Calculated properties

Compound & Symmetry & System & Functional & Remark & Result \\
\hline
WSSe & - & 2D sheet, two layers, turned 180°, Se over W & LDA & doubtful & ionization energy 5.75 eV \\
FeSrO$_2$ & P4/mmm & - & PBEsol & - & calculated band gap 0.00 eV \\
BiNa$_2$SbS$_3$Te & Cm & 2 + 2 superlattice & PBE & - & mean distance from Bi to its 6 nearest neighbours 2.933 Å; mean distance from Sb to its 6 nearest neighbours 2.879 Å \\
SnIn$_5$AgCu & P4mm & 1 + 1 superlattice & BLYP & - & volume 26.8 Å³ per atom \\
ordered Mo$_{0.5}$W$_{0.5}$O$_3$ & P2$_1$/m & 2 + 2 superlattice & PET-OMAD-S (machine-learned potential) & - & shear modulus (Hill average) 81.00 GPa; Young's modulus (Hill average) 204.2 GPa; Poisson's ratio (Hill average) 0.261; longitudinal speed of sound in a polycrystal 6.686 km/s; transverse speed of sound in a polycrystal 3.805 km/s; elastic Debye temperature 523.2 K \\
tungsten disulfide & - & 2D sheet, two layers, turned 180°, S over W & optB88-vdW & - & electron affinity 4.14 eV \\
TiZrSrBaO$_6$ & Pmm2 & 2 + 2 superlattice & PBEsol & - & volume 13.4 Å³ per atom \\
Sn$_4$Cu$_2$AuPd & Pmm2 & 2 + 2 superlattice & PET-MAD-S 1.6 (machine-learned potential) & - & formation energy -0.12 eV per atom \\